Relaxed structures from a DFT study of interstitial H at the (110) twin boundary in monoclinic HfO2

They can include metastable forms and reference structures, such as a clean host or a free molecule. Learned potentials proposed many of the starting structures, and made any amorphous part.

A periodic cell (HHf108O216, charge +1), relaxed in r2SCAN:
325
Lattice="9.7484 7.2311 0 -6.1364 7.2311 0 0 0 32.7046" pbc="T T T"
O -1.791 4.391 0.09
O 3.503 4.392 0.09
Hf -3.998 6.687 0.108
Hf 1.297 6.687 0.108
Hf 6.591 6.687 0.107
O -2.399 8.175 0.107
O 2.896 8.176 0.107
O 8.191 8.176 0.107
O 2.663 11.622 0.09
O 1.068 1.135 0.41
O 0.226 8.366 0.41
O 5.521 8.366 0.411
O -0.183 6.223 1.778
O 5.112 6.223 1.777
O -2.848 6.294 1.772
O 2.447 6.294 1.772
O 7.742 6.293 1.77
O 4.27 13.454 1.778
Hf -0.505 0.761 1.898
Hf -1.347 7.992 1.899
Hf 3.948 7.993 1.899
O 2.221 3.239 1.957
O 1.379 10.47 1.957
O 6.674 10.47 1.958
Hf -1.449 4.562 2.14
Hf 3.846 4.562 2.139
Hf 3.005 11.793 2.139
O -0.412 2.816 2.245
O -1.254 10.047 2.245
O 4.041 10.047 2.246
O 1.12 1.016 3.29
O 0.279 8.247 3.29
O 5.574 8.247 3.29
Hf -4.053 6.486 3.507
Hf 1.242 6.486 3.507
Hf 6.537 6.486 3.504
Hf 1.196 3.024 3.689
O -2.342 7.753 3.739
O 2.953 7.754 3.739
O 8.248 7.753 3.737
Hf 0.355 10.255 3.688
Hf 5.65 10.255 3.69
O -2.65 4.752 3.93
O -0.016 4.771 3.895
O 2.645 4.752 3.929
O 5.279 4.772 3.894
O 1.804 11.983 3.929
O 4.438 12.002 3.895
O 2.468 2.605 5.346
O 1.627 9.836 5.346
O 6.921 9.836 5.347
O -0.182 2.553 5.387
O -1.023 9.784 5.386
O 4.272 9.784 5.388
O -3.996 6.868 5.522
O 1.298 6.868 5.522
O 6.595 6.868 5.519
Hf -1.393 4.321 5.593
Hf 3.903 4.32 5.59
Hf 3.062 11.552 5.592
Hf 8.301 8.11 5.749
Hf -2.289 8.11 5.751
Hf 3.005 8.11 5.75
O 3.942 6.327 6.05
O -1.354 6.327 6.052
O 3.099 13.558 6.053
O 0.326 4.568 6.849
O 5.623 4.568 6.845
O 4.781 11.799 6.849
Hf 1.253 2.777 7.108
Hf 0.413 10.008 7.107
Hf 5.707 10.009 7.111
Hf -4.935 6.572 7.296
Hf 0.358 6.573 7.297
Hf 5.655 6.573 7.29
O -2.323 4.013 7.391
O 2.973 4.013 7.389
O 2.134 11.241 7.392
O -0.014 1.109 7.523
O -0.857 8.342 7.524
O 4.438 8.339 7.525
O -3.505 8.293 7.555
O 1.789 8.293 7.555
O 7.084 8.293 7.552
O -3.673 6.137 8.97
O -1.025 6.096 9.017
O 1.623 6.136 8.969
O 4.275 6.092 9.015
O 6.92 6.136 8.961
O 3.432 13.324 9.02
O 1.282 3.177 9.135
O 0.439 10.412 9.133
O 5.733 10.405 9.139
Hf -2.24 7.856 9.194
Hf 3.058 7.856 9.191
Hf 8.354 7.857 9.189
Hf -2.296 4.418 9.393
Hf 2.997 4.419 9.389
Hf 2.162 11.647 9.393
O -1.358 2.633 9.672
O -2.203 9.868 9.678
O 3.089 9.861 9.683
O 0.266 0.863 10.544
O -0.571 8.095 10.541
O 4.719 8.091 10.544
Hf -4.899 6.318 10.75
Hf 5.697 6.318 10.73
Hf 0.395 6.317 10.752
Hf 0.344 2.884 10.915
Hf -0.496 10.118 10.907
Hf 4.799 10.113 10.923
O -3.232 7.616 10.967
O 2.072 7.604 10.969
O 7.361 7.614 10.961
O -0.858 4.642 11.143
O -3.5 4.594 11.17
O 1.799 4.593 11.171
O 4.434 4.65 11.157
O 0.955 11.832 11.168
O 3.595 11.872 11.154
O 1.589 2.506 12.632
O 0.743 9.733 12.612
O 6.035 9.723 12.626
O -1.03 2.494 12.659
O -1.869 9.723 12.669
O 3.417 9.725 12.684
Hf -2.268 4.185 12.82
Hf 3.036 4.176 12.81
O -4.775 6.59 12.79
O 0.53 6.575 12.787
O 5.823 6.59 12.775
Hf 2.189 11.43 12.826
Hf 2.203 7.947 12.945
Hf 7.51 7.948 12.946
Hf -3.099 7.923 12.957
O -2.092 6.188 13.173
O 3.191 6.19 13.228
O 2.361 13.43 13.186
Hf 0.446 2.653 14.434
Hf -0.406 9.879 14.401
O -0.726 4.343 14.541
O 4.581 4.355 14.538
Hf 4.893 9.892 14.455
O -3.333 4.071 14.566
O 1.984 4.075 14.592
Hf -0.528 6.456 14.616
Hf 4.838 6.474 14.575
O -4.308 8.153 14.633
O 0.97 8.157 14.588
O 6.287 8.155 14.615
O 1.114 11.294 14.58
O 3.709 11.589 14.56
Hf 3.938 13.702 14.625
O -0.821 0.996 14.68
O -1.67 8.208 14.672
O 3.622 8.205 14.726
H 2.465 5.919 15.107
O 2.977 6.109 15.919
O -2.16 6.132 16.044
O 2.275 13.417 16.057
Hf -3.171 7.829 16.32
Hf 7.395 7.907 16.33
Hf 2.01 8.082 16.346
O 0.413 6.57 16.45
O 1.222 2.571 16.508
Hf 2.746 4.03 16.513
Hf -2.544 4.157 16.46
O -4.85 6.501 16.456
O 5.666 6.541 16.45
O 0.453 9.724 16.519
O 5.672 9.814 16.495
Hf 1.93 11.451 16.454
O -1.429 2.488 16.736
O -2.231 9.662 16.738
O 3.053 9.785 16.728
O 1.562 4.549 18.1
O -3.722 4.56 18.102
O -1.088 4.639 18.116
O 4.186 4.643 18.064
O 0.715 11.793 18.075
O 3.364 11.888 18.127
Hf 0.075 2.858 18.279
O -3.459 7.594 18.304
O 1.861 7.573 18.277
O 7.112 7.59 18.301
Hf -0.739 10.087 18.273
Hf 4.554 10.104 18.274
Hf -5.121 6.303 18.515
Hf 0.174 6.294 18.49
Hf 5.46 6.301 18.507
O 0.006 0.822 18.649
O -0.801 8.062 18.674
O 4.474 8.066 18.654
O -1.576 2.609 19.615
O 2.874 9.841 19.595
O -2.405 9.852 19.598
Hf -2.524 4.38 19.87
Hf 2.763 4.376 19.875
Hf 1.929 11.612 19.863
O 1.05 3.126 20.1
Hf -2.466 7.838 20.061
Hf 2.831 7.837 20.056
Hf 8.116 7.831 20.059
O 0.208 10.372 20.091
O 5.501 10.368 20.102
O -1.263 6.08 20.239
O 4.037 6.071 20.225
O 3.191 13.313 20.249
O -3.917 6.108 20.288
O 1.38 6.111 20.274
O 6.673 6.101 20.281
O -0.261 1.079 21.732
O -3.749 8.262 21.692
O -1.098 8.313 21.729
O 1.544 8.259 21.688
O 4.194 8.306 21.723
O 6.836 8.255 21.693
O -2.573 3.982 21.87
O 2.721 3.983 21.868
Hf 0.11 6.539 21.95
O 1.886 11.211 21.862
Hf -5.186 6.539 21.958
Hf 5.407 6.536 21.956
Hf 1.002 2.749 22.125
Hf 0.165 9.983 22.121
Hf 5.458 9.982 22.123
O 0.076 4.537 22.403
O 5.372 4.535 22.405
O 4.531 11.769 22.411
O -1.62 6.292 23.181
O 3.674 6.289 23.178
O 2.831 13.521 23.186
Hf -2.544 8.082 23.476
Hf 2.749 8.08 23.473
Hf 8.045 8.082 23.476
Hf -1.646 4.289 23.663
Hf 3.649 4.287 23.666
O -4.269 6.858 23.743
O 1.026 6.856 23.738
O 6.32 6.854 23.741
Hf 2.808 11.518 23.662
O -0.432 2.519 23.864
O 2.217 2.57 23.905
O 4.022 9.746 23.861
O -1.273 9.75 23.863
O 1.375 9.801 23.902
O 6.671 9.799 23.906
O -2.918 4.724 25.315
O 2.377 4.724 25.315
O 1.535 11.954 25.315
O -0.272 4.765 25.358
O 5.022 4.765 25.357
O 4.181 11.995 25.358
O -2.579 7.68 25.485
O 2.716 7.679 25.482
O 8.01 7.68 25.485
Hf 0.942 3.001 25.561
Hf 0.101 10.232 25.559
Hf 5.395 10.232 25.559
Hf -4.302 6.441 25.756
Hf 0.993 6.441 25.754
Hf 6.288 6.44 25.757
O 0.902 0.994 26.022
O 0.061 8.225 26.02
O 5.355 8.224 26.021
O -0.737 2.764 26.873
O -1.578 9.995 26.872
O 3.716 9.994 26.872
Hf -1.705 4.538 27.113
Hf 3.59 4.537 27.114
Hf 2.749 11.768 27.113
O 1.917 3.255 27.323
Hf -1.65 7.976 27.282
Hf 3.644 7.975 27.281
Hf 8.939 7.976 27.282
O 1.075 10.485 27.323
O 6.369 10.486 27.322
O -0.449 6.213 27.488
O 4.846 6.212 27.488
O -3.1 6.262 27.519
O 2.195 6.262 27.518
O 7.49 6.261 27.519
O 4.004 13.444 27.488
O 0.564 1.142 29
O -2.902 8.37 28.966
O -0.277 8.373 29
O 2.393 8.37 28.966
O 5.017 8.373 28.999
O 7.687 8.37 28.966
O -1.834 4.254 29.141
O 3.461 4.254 29.142
O 2.619 11.484 29.141
Hf -4.35 6.663 29.18
Hf 0.946 6.663 29.18
Hf 6.24 6.663 29.18
Hf 1.781 2.917 29.322
Hf 0.939 10.148 29.321
Hf 6.234 10.148 29.321
O 0.773 4.654 29.528
O 6.068 4.654 29.528
O 5.227 11.885 29.528
O -0.574 6.506 30.845
O 4.721 6.507 30.846
Hf -1.753 8.194 30.777
Hf 3.542 8.194 30.777
Hf 8.837 8.194 30.777
O 3.879 13.737 30.845
O -3.268 6.764 30.901
O 2.027 6.764 30.901
O 7.322 6.764 30.9
O 0.344 2.641 31.046
O 2.984 2.693 31.006
Hf -0.805 4.401 30.975
Hf 4.49 4.401 30.975
O -0.497 9.872 31.046
O 2.143 9.924 31.006
O 4.798 9.872 31.046
O 7.438 9.925 31.006
Hf 3.648 11.632 30.974
O 0.813 4.716 32.424
O 6.108 4.716 32.424
O 5.266 11.947 32.424
Hf 1.842 3.02 32.681
Hf 1.001 10.25 32.681
Hf 6.296 10.251 32.682

A periodic cell (HHf108O216, charge +1), relaxed in r2SCAN:
325
Lattice="9.7484 7.2311 0 -6.1364 7.2311 0 0 0 32.7046" pbc="T T T"
Hf 1.697 3.076 0.011
O -2.195 7.996 0.011
O 3.099 7.998 0.01
O 8.393 7.997 0.011
Hf 0.858 10.307 0.01
Hf 6.152 10.307 0.011
Hf -3.857 6.627 0.129
Hf 1.437 6.628 0.129
Hf 6.731 6.628 0.129
O 1.251 1.096 0.383
O 0.409 8.328 0.384
O 5.704 8.328 0.384
Hf -0.368 0.792 1.827
O -2.716 6.316 1.81
O -0.062 6.267 1.769
O 2.579 6.317 1.81
O 5.232 6.267 1.77
O 7.874 6.316 1.809
Hf -1.21 8.024 1.829
Hf 4.084 8.025 1.828
O 4.391 13.497 1.77
O -0.112 2.906 1.923
O 2.486 3.135 1.904
O -0.954 10.137 1.926
O 4.341 10.137 1.926
O 1.643 10.367 1.906
O 6.938 10.368 1.906
Hf -1.315 4.586 2.017
Hf 3.981 4.585 2.014
Hf 3.139 11.816 2.017
O 1.207 1.047 3.283
O 0.365 8.278 3.284
O 5.66 8.278 3.284
Hf -3.918 6.543 3.49
Hf 1.378 6.543 3.489
Hf 6.672 6.543 3.487
Hf 1.396 3.054 3.62
Hf 0.556 10.284 3.626
Hf 5.85 10.285 3.626
O -2.239 7.886 3.664
O 3.055 7.889 3.664
O 8.35 7.888 3.662
O -2.452 4.757 3.835
O 0.171 4.757 3.802
O 2.843 4.758 3.832
O 5.468 4.757 3.802
O 2.002 11.988 3.834
O 4.625 11.988 3.805
O -0.002 2.605 5.315
O 2.643 2.654 5.282
O -0.843 9.835 5.321
O 4.451 9.836 5.321
O 1.799 9.887 5.29
O 7.094 9.887 5.29
Hf -1.203 4.369 5.522
Hf 4.095 4.369 5.518
O -3.769 6.872 5.488
O 1.527 6.873 5.488
O 6.822 6.873 5.485
Hf 3.25 11.599 5.524
Hf -2.097 8.16 5.693
Hf 3.196 8.162 5.694
Hf 8.492 8.16 5.69
O -1.124 6.389 5.926
O 4.171 6.39 5.924
O 3.327 13.619 5.927
O 0.506 4.617 6.785
O 5.802 4.618 6.787
O 4.957 11.848 6.791
Hf 1.443 2.832 7.034
Hf 0.598 10.065 7.053
Hf 5.893 10.066 7.053
Hf 5.843 6.625 7.246
O -2.139 4.084 7.321
O 3.166 4.076 7.315
Hf -4.747 6.624 7.251
Hf 0.549 6.625 7.25
O 2.32 11.306 7.324
O 0.177 1.157 7.445
O -3.31 8.347 7.492
O 1.984 8.348 7.493
O 7.279 8.346 7.489
O -0.666 8.387 7.453
O 4.628 8.388 7.452
O -0.827 6.144 8.945
O 4.469 6.144 8.945
O -3.477 6.198 8.914
O 1.823 6.196 8.906
O 7.116 6.193 8.903
O 3.626 13.372 8.945
O 1.484 3.253 9.044
Hf 3.253 7.913 9.149
Hf 8.549 7.906 9.139
O 0.632 10.477 9.07
O 5.93 10.478 9.07
Hf -2.04 7.912 9.15
Hf -2.102 4.48 9.332
Hf 3.205 4.477 9.327
Hf 2.358 11.705 9.335
O -1.167 2.687 9.6
O -2.016 9.914 9.631
O 3.283 9.917 9.626
O 0.528 0.929 10.392
O -0.319 8.159 10.41
O 4.973 8.159 10.409
Hf -4.683 6.38 10.702
Hf 0.613 6.376 10.693
Hf 5.907 6.376 10.685
Hf 0.56 2.939 10.801
O 2.324 7.613 10.947
O 7.622 7.612 10.936
Hf -0.28 10.161 10.857
Hf 5.011 10.164 10.856
O -2.953 7.594 10.957
O -3.303 4.653 11.122
O -0.652 4.7 11.076
O 1.995 4.654 11.107
O 4.649 4.701 11.078
O 1.153 11.88 11.117
O 3.805 11.938 11.085
O -0.798 2.464 12.535
O 1.847 2.481 12.459
O 0.983 9.726 12.535
O 6.285 9.731 12.526
O -1.652 9.704 12.587
O 3.64 9.709 12.574
O 0.664 6.739 12.726
O 5.963 6.746 12.715
O -4.631 6.77 12.739
Hf -2.025 4.223 12.756
Hf 3.283 4.242 12.753
Hf 2.428 11.462 12.759
Hf 7.665 7.988 12.943
Hf -2.899 7.987 12.959
Hf 2.374 8.002 12.954
O -1.95 6.223 13.203
O 3.341 6.242 13.194
O 2.496 13.469 13.197
Hf 0.64 2.624 14.135
O -0.384 4.407 14.186
O 4.896 4.455 14.183
O 4.054 11.683 14.184
Hf -0.231 9.926 14.309
Hf 5.067 9.926 14.302
O -3.041 4.007 14.504
O 2.256 3.967 14.488
Hf 4.998 6.501 14.546
O 1.407 11.242 14.505
Hf -0.299 6.477 14.552
Hf 4.141 13.717 14.566
O -0.636 1.047 14.681
O -4.122 8.238 14.739
O -1.477 8.246 14.709
O 1.173 8.178 14.73
O 6.476 8.195 14.708
O 3.812 8.268 14.693
H 0.089 3.822 16.087
O -1.815 6.086 16.09
O 3.478 6.141 16.072
O 2.614 13.366 16.09
O 0.716 3.099 16.284
O 0.839 6.149 16.314
O -4.479 6.242 16.327
O 6.095 6.25 16.331
Hf -2.91 7.782 16.392
Hf 2.364 7.816 16.371
Hf 7.639 7.811 16.373
O 0.02 10.149 16.355
O 5.329 10.135 16.357
Hf -2.764 4.262 16.491
Hf 2.589 4.353 16.468
Hf 1.709 11.515 16.485
O -2.654 9.8 16.748
O 2.722 9.795 16.742
O -1.736 2.561 16.771
O 4.065 4.616 18.115
O 3.217 11.835 18.128
O 1.424 4.494 18.178
O -1.233 4.588 18.159
O 1.507 7.72 18.234
O -1.199 7.959 18.175
O 4.105 7.965 18.226
Hf -0.941 10.086 18.174
Hf 4.363 10.081 18.183
O 0.572 11.788 18.176
O 5.859 11.79 18.183
O -0.332 0.75 18.254
Hf -0.125 2.824 18.331
Hf 0.017 6.277 18.349
O -3.789 7.741 18.255
O 6.821 7.738 18.261
Hf -5.272 6.28 18.358
Hf 5.327 6.292 18.354
O -2.501 9.824 19.63
O 2.791 9.813 19.626
O -1.663 2.591 19.679
Hf 1.778 11.546 19.846
Hf -2.696 4.348 19.867
Hf 2.627 4.329 19.858
Hf -2.71 7.827 19.996
Hf 2.591 7.813 19.98
Hf 7.875 7.791 20.013
O 0.102 10.193 20
O 5.401 10.205 20.016
O 0.951 2.959 20.056
O -1.476 6.143 20.13
O 3.82 6.121 20.138
O 2.98 13.352 20.139
O -4.148 6.116 20.182
O 1.141 6.107 20.161
O 6.443 6.119 20.184
O -3.934 8.214 21.645
O 1.359 8.206 21.63
O 6.651 8.214 21.647
O -0.452 1.032 21.674
O -1.293 8.266 21.662
O 3.999 8.264 21.658
O -2.839 4.02 21.849
O 1.624 11.233 21.835
O 2.465 4.008 21.85
Hf -5.39 6.501 21.893
Hf -0.092 6.502 21.881
Hf 5.198 6.503 21.89
Hf -0.041 9.94 22.05
Hf 0.804 2.705 22.096
Hf 5.252 9.94 22.059
O -0.179 4.478 22.257
O 5.118 4.479 22.253
O 4.273 11.71 22.257
O -1.791 6.254 23.133
O 3.502 6.254 23.138
O 2.655 13.482 23.135
Hf -2.726 8.034 23.421
Hf 2.561 8.035 23.412
Hf 7.857 8.035 23.424
Hf -1.836 4.247 23.618
Hf 3.463 4.246 23.618
Hf 2.615 11.473 23.612
O -4.449 6.793 23.673
O 0.846 6.79 23.666
O 6.141 6.79 23.673
O -0.619 2.486 23.802
O -1.46 9.716 23.791
O 3.833 9.714 23.791
O 1.182 9.754 23.832
O 6.479 9.757 23.838
O 2.028 2.522 23.852
O -3.102 4.68 25.257
O -0.453 4.729 25.288
O 2.194 4.68 25.258
O 4.844 4.728 25.287
O 1.351 11.908 25.255
O 4 11.959 25.284
O -2.758 7.629 25.42
O 2.534 7.634 25.416
O 7.831 7.632 25.422
Hf 0.763 2.963 25.526
Hf -0.078 10.191 25.512
Hf 5.216 10.192 25.514
Hf -4.479 6.395 25.7
Hf 0.817 6.397 25.696
Hf 6.111 6.395 25.7
O 0.731 0.956 25.963
O -0.111 8.186 25.958
O 5.184 8.186 25.959
O -0.949 2.715 26.763
O -1.791 9.945 26.756
O 3.503 9.945 26.756
Hf -1.886 4.498 27.061
Hf 3.411 4.497 27.061
Hf 2.568 11.727 27.058
Hf -1.828 7.94 27.218
Hf 3.466 7.939 27.215
Hf 8.762 7.938 27.22
O 1.704 3.257 27.296
O 0.86 10.487 27.29
O 6.155 10.488 27.29
O -0.618 6.172 27.423
O 4.677 6.172 27.423
O 3.835 13.402 27.423
O -3.263 6.224 27.464
O 2.032 6.225 27.461
O 7.327 6.223 27.463
O 0.391 1.162 28.917
O -3.085 8.373 28.881
O -0.45 8.393 28.915
O 2.209 8.372 28.879
O 4.844 8.393 28.914
O 7.504 8.372 28.881
O -1.935 4.138 29.073
O 3.362 4.138 29.074
Hf -4.534 6.643 29.121
Hf 0.761 6.643 29.119
Hf 6.055 6.643 29.121
O 2.52 11.368 29.071
Hf 1.65 2.873 29.312
Hf 0.809 10.105 29.307
Hf 6.103 10.105 29.308
O 0.687 4.635 29.524
O 5.982 4.635 29.524
O 5.14 11.866 29.524
O -0.85 6.433 30.552
O 4.445 6.433 30.553
O 3.602 13.664 30.552
Hf -1.88 8.183 30.667
Hf 3.414 8.183 30.666
Hf 8.709 8.183 30.667
Hf -0.942 4.382 30.91
Hf 4.354 4.382 30.911
O -3.507 6.858 30.852
O 1.788 6.859 30.851
O 7.083 6.858 30.852
Hf 3.512 11.612 30.91
O 0.224 2.612 31.038
O -0.617 9.843 31.037
O 4.678 9.843 31.036
O 2.013 9.914 31.048
O 7.308 9.914 31.049
O 2.854 2.683 31.051
O 0.622 4.756 32.408
O 5.917 4.755 32.41
O 5.076 11.987 32.408
O -2.009 4.589 32.697
O 3.285 4.59 32.697
O 2.446 11.819 32.697

A periodic cell (HHf108O216, charge +1), relaxed in r2SCAN:
325
Lattice="9.7484 7.2311 0 -6.1364 7.2311 0 0 0 32.7046" pbc="T T T"
O -2.319 8.09 0.014
O 2.976 8.091 0.011
O 8.274 8.087 0.013
Hf -3.954 6.672 0.076
Hf 1.338 6.674 0.068
Hf 6.638 6.671 0.075
O 1.133 1.123 0.357
O 0.291 8.357 0.355
O 5.588 8.355 0.354
O -0.152 6.236 1.716
O 5.145 6.235 1.721
O -2.811 6.298 1.74
O 2.485 6.296 1.729
O 7.779 6.297 1.74
O 4.303 13.466 1.722
Hf -0.465 0.768 1.821
Hf -1.308 8.002 1.82
Hf 3.991 8.001 1.815
O 2.29 3.208 1.882
O 1.449 10.44 1.882
O 6.745 10.439 1.88
Hf -1.417 4.567 2.037
Hf 3.879 4.566 2.038
Hf 3.036 11.799 2.041
O -0.329 2.843 2.087
O -1.169 10.076 2.088
O 4.128 10.077 2.084
O 1.138 1.024 3.239
O 0.298 8.255 3.234
O 5.593 8.256 3.237
Hf -4.018 6.504 3.448
Hf 1.279 6.502 3.429
Hf 6.573 6.504 3.448
Hf 1.248 3.034 3.607
O 2.98 7.802 3.648
Hf 0.408 10.265 3.608
Hf 5.702 10.266 3.605
O -2.322 7.807 3.657
O 8.272 7.799 3.659
O -2.596 4.752 3.839
O 0.036 4.768 3.803
O 2.7 4.754 3.839
O 5.331 4.768 3.811
O 1.858 11.985 3.842
O 4.488 12 3.811
O -0.133 2.571 5.303
O 2.514 2.623 5.269
O -0.973 9.803 5.304
O 4.323 9.805 5.304
O 1.677 9.854 5.266
O 6.97 9.852 5.265
O 1.376 6.875 5.431
Hf -1.338 4.333 5.499
Hf 3.959 4.339 5.506
O -3.928 6.871 5.457
O 6.661 6.869 5.456
Hf 3.115 11.571 5.51
Hf -2.24 8.135 5.671
Hf 3.068 8.132 5.664
Hf 8.355 8.128 5.674
O -1.283 6.352 5.928
O 4.005 6.348 5.956
O 3.167 13.581 5.954
O 0.387 4.588 6.749
O 5.676 4.586 6.769
O 4.834 11.818 6.767
Hf 1.307 2.798 7.03
Hf 0.469 10.029 7.027
Hf 5.763 10.03 7.022
Hf -4.883 6.592 7.224
Hf 0.415 6.599 7.167
Hf 5.711 6.59 7.224
O -2.262 4.035 7.301
O 3.043 4.018 7.311
O 2.187 11.266 7.31
O 0.04 1.13 7.438
O -0.802 8.356 7.433
O 4.498 8.359 7.434
O -3.451 8.315 7.481
O 1.848 8.316 7.464
O 7.14 8.314 7.476
O 1.707 6.142 8.818
O -0.943 6.103 8.892
O 4.336 6.109 8.938
O -3.6 6.157 8.882
O 6.981 6.154 8.886
O 3.493 13.341 8.931
O 5.793 10.442 9.044
O 1.336 3.225 9.053
Hf -2.18 7.868 9.118
Hf 3.131 7.888 9.111
Hf 8.407 7.872 9.119
O 0.499 10.425 9.052
Hf -2.243 4.431 9.303
Hf 3.083 4.423 9.305
Hf 2.216 11.672 9.313
O -1.315 2.648 9.603
O -2.138 9.868 9.6
O 3.149 9.885 9.598
O 0.359 0.894 10.406
O -0.477 8.083 10.438
O 4.818 8.13 10.406
Hf 0.5 6.27 10.497
Hf -4.83 6.343 10.669
Hf 5.758 6.344 10.675
Hf 0.404 2.892 10.835
Hf -0.423 10.129 10.834
Hf 4.874 10.141 10.831
O -3.139 7.604 10.903
O 2.16 7.566 10.886
O 7.454 7.597 10.907
O -0.787 4.684 11.035
O -3.439 4.626 11.088
O 1.845 4.646 11.088
O 4.503 4.654 11.063
O 1.005 11.841 11.098
O 3.66 11.901 11.059
H -0.223 7.51 12.348
O 1.669 2.5 12.507
O 0.829 9.683 12.511
O 3.498 9.708 12.542
O 6.124 9.731 12.515
O -0.964 2.488 12.556
O 0.397 6.807 12.613
O -1.795 9.674 12.556
Hf -2.173 4.224 12.733
Hf 3.124 4.196 12.739
O -4.774 6.686 12.695
O 5.8 6.696 12.696
Hf 2.281 11.455 12.738
Hf -3.086 7.971 12.908
Hf 2.296 8.026 12.886
Hf 7.524 7.982 12.904
O -2.087 6.232 13.145
O 3.13 6.211 13.145
O 2.354 13.449 13.135
O -0.55 4.442 14.237
O 4.722 4.41 14.229
O 3.881 11.643 14.243
Hf 0.487 2.678 14.316
Hf -0.355 9.907 14.326
Hf 4.957 9.917 14.319
O -3.172 4.011 14.487
O 2.114 3.988 14.487
Hf 4.81 6.48 14.54
O 1.265 11.214 14.478
Hf 3.972 13.711 14.54
O -0.794 1.015 14.638
O 1.029 8.108 14.593
O -4.28 8.183 14.624
O 6.322 8.177 14.623
O 3.667 8.254 14.627
Hf -0.533 6.461 14.665
O -1.64 8.247 14.669
O -2.088 6.12 16.024
O 3.211 6.119 15.997
O 2.372 13.335 15.989
O 5.819 6.383 16.338
Hf -3.15 7.82 16.3
Hf 2.163 7.8 16.287
Hf 7.466 7.789 16.284
O 0.935 2.788 16.37
O -4.771 6.395 16.352
O 0.528 6.37 16.388
O 0.109 9.985 16.365
O 5.394 10.022 16.368
Hf -2.718 4.168 16.469
Hf 2.579 4.191 16.462
Hf 1.749 11.409 16.452
O -1.668 2.494 16.716
O -2.513 9.737 16.722
O 2.793 9.722 16.71
O -3.861 4.56 18.113
O -1.221 4.62 18.078
O 1.438 4.558 18.118
O 4.077 4.62 18.072
O 0.595 11.782 18.096
O 3.232 11.85 18.069
Hf -0.063 2.852 18.2
O 1.638 7.642 18.247
O 6.934 7.637 18.236
Hf -0.902 10.082 18.195
Hf 4.39 10.084 18.199
O -3.666 7.655 18.25
O -0.204 0.777 18.428
Hf -5.248 6.287 18.419
Hf 5.343 6.286 18.411
O -1.043 8.005 18.435
O 4.256 8.009 18.43
Hf 0.052 6.282 18.453
O -1.667 2.597 19.591
O -2.501 9.83 19.595
O 2.79 9.831 19.591
Hf -2.649 4.349 19.828
Hf 2.653 4.347 19.828
Hf 1.804 11.581 19.82
O 0.953 3.048 20.02
Hf -2.613 7.82 19.987
Hf 2.684 7.82 19.985
Hf 7.975 7.817 19.98
O 0.112 10.28 20.016
O 5.406 10.28 20.019
O -4.06 6.104 20.204
O -1.395 6.086 20.166
O 1.238 6.102 20.217
O 3.9 6.087 20.156
O 6.528 6.1 20.197
O 3.057 13.317 20.156
O -3.877 8.235 21.628
O 1.419 8.236 21.628
O 6.713 8.232 21.624
O -0.387 1.049 21.654
O -1.228 8.281 21.658
O 4.067 8.281 21.655
O -2.733 3.989 21.819
O 2.562 3.987 21.819
O 1.72 11.221 21.814
Hf -5.317 6.515 21.885
Hf -0.022 6.516 21.896
Hf 5.273 6.515 21.882
Hf 0.031 9.955 22.048
Hf 0.871 2.722 22.05
Hf 5.325 9.953 22.05
O -0.077 4.504 22.303
O 5.217 4.504 22.298
O 4.376 11.735 22.299
O -1.739 6.268 23.125
O 3.556 6.268 23.119
O 2.714 13.498 23.119
Hf -2.669 8.057 23.401
Hf 2.629 8.057 23.4
Hf 7.921 8.055 23.398
Hf -1.77 4.26 23.596
Hf 3.526 4.262 23.595
Hf 2.683 11.493 23.593
O -4.388 6.82 23.666
O 0.909 6.821 23.67
O 6.202 6.819 23.665
O -0.554 2.494 23.787
O 2.094 2.54 23.834
O -1.395 9.727 23.787
O 3.9 9.726 23.787
O 1.252 9.773 23.831
O 6.547 9.771 23.832
O -3.039 4.699 25.24
O 2.257 4.7 25.24
O 1.415 11.93 25.239
O -0.39 4.743 25.281
O 4.905 4.743 25.28
O 4.063 11.975 25.279
O -2.697 7.652 25.407
O 2.6 7.652 25.407
O 7.895 7.651 25.405
Hf 0.826 2.977 25.488
Hf -0.016 10.208 25.487
Hf 5.279 10.209 25.488
Hf -4.415 6.414 25.682
Hf 0.881 6.413 25.684
Hf 6.175 6.414 25.68
O 0.792 0.971 25.947
O -0.049 8.202 25.948
O 5.246 8.202 25.947
O -0.869 2.735 26.769
O -1.71 9.966 26.769
O 3.585 9.966 26.769
Hf -1.818 4.515 27.034
Hf 3.478 4.515 27.033
Hf 2.636 11.747 27.032
Hf -1.764 7.955 27.196
Hf 3.532 7.955 27.196
Hf 8.826 7.954 27.195
O 1.788 3.251 27.256
O 0.946 10.482 27.256
O 6.241 10.482 27.256
O -3.204 6.237 27.445
O -0.557 6.189 27.412
O 2.092 6.237 27.446
O 4.738 6.189 27.411
O 7.386 6.237 27.444
O 3.896 13.42 27.412
O 0.453 1.151 28.907
O -3.019 8.368 28.87
O -0.389 8.382 28.908
O 2.276 8.369 28.869
O 4.907 8.383 28.908
O 7.571 8.368 28.87
O -1.9 4.193 29.056
O 3.394 4.192 29.055
Hf -4.467 6.651 29.097
Hf 0.828 6.652 29.096
Hf 6.123 6.651 29.097
O 2.553 11.424 29.055
Hf 1.699 2.889 29.256
Hf 0.858 10.121 29.256
Hf 6.153 10.121 29.257
O 0.716 4.641 29.474
O 6.011 4.641 29.473
O 5.17 11.872 29.474
O -0.734 6.465 30.648
O 4.558 6.464 30.642
O 3.717 13.696 30.642
Hf -1.835 8.185 30.663
Hf 3.461 8.185 30.661
Hf 8.755 8.184 30.663
O -3.415 6.818 30.826
O 1.882 6.816 30.823
O 7.175 6.818 30.825
Hf -0.882 4.386 30.884
Hf 4.413 4.386 30.883
Hf 3.57 11.618 30.883
O 0.273 2.621 30.992
O 2.909 2.68 30.965
O -0.568 9.852 30.992
O 2.068 9.914 30.966
O 4.727 9.853 30.992
O 7.363 9.912 30.967
O 0.721 4.737 32.358
O 6.015 4.738 32.358
O 5.173 11.97 32.358
Hf 1.768 3.052 32.624
Hf 0.926 10.285 32.624
Hf 6.22 10.285 32.623
O -1.889 4.466 32.697
O 3.41 4.459 32.698
O 2.565 11.697 32.699
